Computed values

Crystal & Space group & System & Functional & Remark & Result \\
\hline
monoclinic hafnium oxide & - & (Ti$_\text{Hf}$–Zr$_\text{Hf}$) defect complex, charge 0, atom: Zr with 7 O at 2.05 to 2.26 Å, part of the defect & r²SCAN & - & Zr Bader charge q (ground state) 2.66 e \\
hydroxylated m-ZrO$_{2}$(-111) slab with 4.5 bridge-bonded OH per nm² of surface & - & surface Zr atom (bonded to 6 O, and to N of the adsorbate; 1.5 Å below the adsorbate-free surface's top heavy atom) beside intact adsorbed NMe3, adsorbed at an areal density of 0.75/nm² & r2SCAN on r2SCAN+rVV10 geometries & - & ground-state q$_{Bader}$(Zr) 2.65 e; Bader atomic charge q(Zr) in the core-hole final state, hole charge counted 2.69 e \\
bare wurtzite ZnO(10-10) & - & Zr atom (in C6H18N3Zr; bonded to 3 N, and to 2 O of the surface) of the adsorbed product of the step Zr(NMe2)4 → Zr(NMe2)3* + NMe2*, coverage 0.75 per nm² & r2SCAN on r2SCAN+rVV10 geometries & the product may have lower forms & ground-state q$_{Bader}$(Zr) 2.44 e; Bader atomic charge q(Zr) in the core-hole final state, hole charge counted 2.35 e; Bader electrons gained by the adsorbate upon core-hole creation (overestimates the charge transfer) 0.45 \\
Au (gold) & Fm-3m, cubic & Zr solute atom at an Au lattice site, coherent TB on (111), & r2SCAN (VASP) & - & Bader charge of Zr at the site nearest the fault plane 1.9 e; closest zirconium–gold contact at the position nearest the plane of the fault 2.906 Å; distance of the Zr atom from its nominal position when occupying the site nearest the fault plane 0.00 Å; Bader charge on Zr in the bulk-like region far from the fault 1.9 e; minimum Zr–Au distance far from the fault plane 2.905 Å; Zr off-site displacement (far from the fault plane) 0.00 Å \\
hexagonal lanthanum oxide & P-3m1, trigonal & (Al$_\text{La}$–Zr$_\text{La}$) defect complex, charge +1, atom: Zr with 6 O at 2.11 to 2.22 Å, part of the defect & r²SCAN & - & Zr Bader charge q (ground state) 2.61 e \\
Zr atom inserted into amorphous Ti$_{38}$B$_{25}$N$_{37}$ & - & relaxation started from the biggest holes in the network, averaged over sites & r²SCAN & a learned potential made the glass & atoms-in-molecules (AIM) charge on Zr in its relaxed site 1.92 e; atoms-in-molecules (AIM) volume of Zr at its stable site 12.4 Å^3; on-site magnetic moment of zirconium in its relaxed configuration 0 Bohr magnetons; nearest-neighbor distance of Zr in the relaxed structure 2.15 Å \\